{"compound": "AgLa2Y", "space_group": "P4/mmm", "method": "OFR2", "V/N [Å3/atom]": 29.6}